1 ML H on diamond(111), i.e. one H atom per top-layer C atom, etch step (*C)3CH + HF(g) → (*C)2CHF + *CH (HF breaking the C-C back bond), 0.88 nm² cell
functional: r2SCAN+rVV10
length of the new C-F bond in the product: 1.43 Å
length of the new C-H bond in the product: 1.03 Å